DFT results

Task: estimate the SevenNet-0 (machine-learned potential) result for trigonal SnSi$_{3}$O$_{8}$ [P3] (remark: doubtful: the cell and its end members may not have kept one structure).
Answer: ΔH$_{mix}$ relative to SiO$_{2}$ (P6322) and SnO$_{2}$ (P6322) 4.704 meV/atom